First-principles data

anatase TiO2 with 2 Sn for Ti in 8 formula units, one quasi-random cell, stress-free, space group C2/m, the ideal anatase cell's axes a ≤ b; PBEsol (remark: the same calculation in r2SCAN+rVV10 missed its lab check); soft-mode frequency along a: 122 cm-1; soft-mode frequency along b: 54 cm-1; soft-mode frequency along c: 307 cm-1; soft-mode share of the ionic permittivity along a: 0.58; soft-mode share of the ionic permittivity along b: 0.15; soft-mode share of the ionic permittivity along c: 0.37
anatase TiO2, (001) film at +0.5% biaxial strain, space group I41/amd, the ideal anatase cell's axes a ≤ b; PBEsol (remark: the same calculation in r2SCAN+rVV10 missed its lab check; r2SCAN+rVV10 missed a lab check of how strain shifts anatase's soft mode); soft-mode frequency along a: 214 cm-1; soft-mode frequency along b: 214 cm-1; soft-mode frequency along c: 330 cm-1; soft-mode share of the ionic permittivity along a: 0.86; soft-mode share of the ionic permittivity along b: 0.86; soft-mode share of the ionic permittivity along c: 1
perovskite NaTaO3, (001) film at -2% biaxial strain, space group Pnma, pseudocubic axes a ≤ b; PBEsol (remark: the same calculation in r2SCAN+rVV10 missed its lab check; r2SCAN+rVV10 missed a lab check of how strain shifts anatase's soft mode; the soft mode is very sensitive to the pseudopotentials); soft-mode frequency along a: 98 cm-1; soft-mode frequency along b: 98 cm-1; soft-mode frequency along c: 19 cm-1; soft-mode share of the ionic permittivity along a: 0.31; soft-mode share of the ionic permittivity along b: 0.31; soft-mode share of the ionic permittivity along c: 0.99
Te-alloyed anatase TiO2 with 2 Te on the Ti sublattice per 8 formula units, single quasirandom supercell with P-1 symmetry at zero stress, a ≤ b along the ideal anatase axes; PBEsol (remark: the same calculation in r2SCAN+rVV10 missed its lab check); soft-mode frequency along a: 62 cm-1; soft-mode frequency along b: 113 cm-1; soft-mode frequency along c: 113 cm-1; soft-mode share of the ionic permittivity along a: 0.10; soft-mode share of the ionic permittivity along b: 0.24; soft-mode share of the ionic permittivity along c: 0.46
perovskite SrTiO3, (111) film at -1% biaxial strain, space group P-1, pseudocubic axes a ≤ b ≤ c; LDA (remark: the same calculation in r2SCAN+rVV10 missed its lab check; functionals disagree on whether it's polar; the soft mode is very sensitive to the pseudopotentials; r2SCAN+rVV10 missed a lab check of how strain shifts anatase's soft mode; omits the quantum motion that keeps real SrTiO3 non-polar); soft-mode frequency along a: 78 cm-1; soft-mode frequency along b: 78 cm-1; soft-mode frequency along c: 78 cm-1; soft-mode share of the ionic permittivity along a: 0.59; soft-mode share of the ionic permittivity along b: 0.58; soft-mode share of the ionic permittivity along c: 0.10
(100)-oriented TiO2/SiO2 superlattice in the rutile structure, 1/3 cation-layer sequence, stress-free, sp. gr. P2/m, ideal rutile axis convention; r2SCAN+rVV10 (remark: this method missed its lab check; undoped rutile TiO2 comes out much too soft); soft-mode frequency along a: 309 cm-1; soft-mode frequency along b: 309 cm-1; soft-mode frequency along c: 125 cm-1; soft-mode share of the ionic permittivity along a: 0.17; soft-mode share of the ionic permittivity along b: 0.41; soft-mode share of the ionic permittivity along c: 0.78
TiO2 (anatase, 16 f.u.) with O partially replaced by 1 N and 1 F, stress-free Pmm2 phase, lowest-energy configuration sampled, parent anatase axes ordered a ≤ b; r2SCAN+rVV10 (remark: this method missed its lab check); soft-mode frequency along a: 250 cm-1; soft-mode frequency along b: 248 cm-1; soft-mode frequency along c: 333 cm-1; soft-mode share of the ionic permittivity along a: 0.59; soft-mode share of the ionic permittivity along b: 0.48; soft-mode share of the ionic permittivity along c: 0.48
rutile TiO2, (101) film clamped to the lattice of MoO2, space group P1, the ideal rutile cell's axes; PBEsol (remark: the same calculation in r2SCAN+rVV10 missed its lab check; r2SCAN+rVV10 missed a lab check of how strain shifts anatase's soft mode; undoped rutile TiO2 comes out much too soft); soft-mode frequency along a: 110 cm-1; soft-mode frequency along b: 99 cm-1; soft-mode frequency along c: 110 cm-1; soft-mode share of the ionic permittivity along a: 0.59; soft-mode share of the ionic permittivity along b: 0.11; soft-mode share of the ionic permittivity along c: 0.21
perovskite SrTiO3 supercell of 8 formula units with 1 Ti replaced by Ga and another 1 by Nb, zero-stress geometry in P1, lowest-energy atomic arrangement found, axes chosen so that a_pc ≤ b_pc ≤ c_pc; LDA (remark: the same calculation in r2SCAN+rVV10 missed its lab check; the cell is polar, so this may be a frozen ferroelectric's response; omits the quantum motion that keeps real SrTiO3 non-polar); soft-mode frequency along a: 94 cm-1; soft-mode frequency along b: 94 cm-1; soft-mode frequency along c: 79 cm-1; soft-mode share of the ionic permittivity along a: 0.31; soft-mode share of the ionic permittivity along b: 0.44; soft-mode share of the ionic permittivity along c: 0.87
a (001) superlattice of rutile TiO2 and ZrO2, 1 and 3 cation planes in turn, stress-free, space group Cmmm, the ideal rutile cell's axes a ≤ b; LDA (remark: the same calculation in r2SCAN+rVV10 missed its lab check; undoped rutile TiO2 comes out much too soft); soft-mode frequency along a: 156 cm-1; soft-mode frequency along b: 156 cm-1; soft-mode frequency along c: 102 cm-1; soft-mode share of the ionic permittivity along a: 0.42; soft-mode share of the ionic permittivity along b: 0.42; soft-mode share of the ionic permittivity along c: 0.36
TiO2 in the rutile structure with Hf occupying 1 of the Ti sites in 8 formula units, epitaxial (110) film, 0% misfit strain, C2/m phase, ideal rutile frame with a ≤ b; r2SCAN+rVV10 (remark: this method missed its lab check; for one orientation of the dopants; r2SCAN+rVV10 missed a lab check of how strain shifts anatase's soft mode; undoped rutile TiO2 comes out much too soft); soft-mode frequency along a: 52 cm-1; soft-mode frequency along b: 52 cm-1; soft-mode frequency along c: 77 cm-1; soft-mode share of the ionic permittivity along a: 0.28; soft-mode share of the ionic permittivity along b: 0.28; soft-mode share of the ionic permittivity along c: 0.56
Ruddlesden-Popper Sr3Ti2O7 with 2 Al for Ti and 1 O vacancy in 2 formula units, lowest arrangement found, stress-free, space group Cmmm, the ideal Ruddlesden-Popper cell's axes a ≤ b; LDA (remark: the same calculation in r2SCAN+rVV10 missed its lab check); soft-mode frequency along a: 187 cm-1; soft-mode frequency along b: 187 cm-1; soft-mode frequency along c: 204 cm-1; soft-mode share of the ionic permittivity along a: 0.20; soft-mode share of the ionic permittivity along b: 0.20; soft-mode share of the ionic permittivity along c: 0.40
B1 MgO with 4 substitutional Be on the Mg sublattice per 16-formula-unit supercell, single quasirandom P1 structure, (111) thin film at a biaxial misfit strain of -2%, pseudocubic lattice parameters a ≤ b ≤ c; LDA (remark: the same calculation in r2SCAN+rVV10 missed its lab check; for one orientation of the dopants; r2SCAN+rVV10 missed a lab check of how strain shifts anatase's soft mode); soft-mode frequency along a: 421 cm-1; soft-mode frequency along b: 421 cm-1; soft-mode frequency along c: 433 cm-1; soft-mode share of the ionic permittivity along a: 0.08; soft-mode share of the ionic permittivity along b: 0.15; soft-mode share of the ionic permittivity along c: 0.15
rutile TiO2 with 2 Al for Ti and 1 O vacancy in 8 formula units, lowest arrangement found, (100) film at 0% biaxial strain, space group Cm, the ideal rutile cell's axes; r2SCAN+rVV10 (remark: this method missed its lab check; r2SCAN+rVV10 missed a lab check of how strain shifts anatase's soft mode; undoped rutile TiO2 comes out much too soft); soft-mode frequency along a: 275 cm-1; soft-mode frequency along b: 275 cm-1; soft-mode frequency along c: 131 cm-1; soft-mode share of the ionic permittivity along a: 0.15; soft-mode share of the ionic permittivity along b: 0.15; soft-mode share of the ionic permittivity along c: 0.22
CaTiO3 in the perovskite structure with 1 vacant Ti site and 2 vacant O sites for every 8 formula units, zero-stress geometry in P1, lowest-energy atomic arrangement found, axes chosen so that a_pc ≤ b_pc ≤ c_pc; r2SCAN+rVV10 (remark: this method missed its lab check; the cell is polar, so this may be a frozen ferroelectric's response); soft-mode frequency along a: 89 cm-1; soft-mode frequency along b: 129 cm-1; soft-mode frequency along c: 75 cm-1; soft-mode share of the ionic permittivity along a: 0.15; soft-mode share of the ionic permittivity along b: 0.21; soft-mode share of the ionic permittivity along c: 0.26
C-alloyed SrTiO3 perovskite with 1 C on the Ti sublattice per 8 formula units, stress-free, space group P1, pseudocubic axes a ≤ b ≤ c; r2SCAN+rVV10 (remark: this method missed its lab check; the cell is polar, so this may be a frozen ferroelectric's response; omits the quantum motion that keeps real SrTiO3 non-polar); soft-mode frequency along a: 150 cm-1; soft-mode frequency along b: 73 cm-1; soft-mode frequency along c: 32 cm-1; soft-mode share of the ionic permittivity along a: 0.23; soft-mode share of the ionic permittivity along b: 0.11; soft-mode share of the ionic permittivity along c: 0.11